{"compound": "Ta4Ti2C3N3", "space_group": "P-62m, hexagonal", "method": "GGA-PBEsol", "formation energy from the elements [eV per atom]": -0.83}
{"compound": "WSn2", "space_group": "P6222, hexagonal", "method": "LAK", "remark": "doubtful: it includes the strain energy of another functional's geometry", "formation energy from the elements [eV per atom]": 0.74}
{"compound": "Sn7Si", "space_group": "Cm", "method": "GGA-PBEsol", "formation energy from the elements [eV per atom]": 0.07}
{"compound": "Heusler TbAu2In", "method": "GGA-PBEsol", "formation energy from the elements [eV per atom]": -0.71}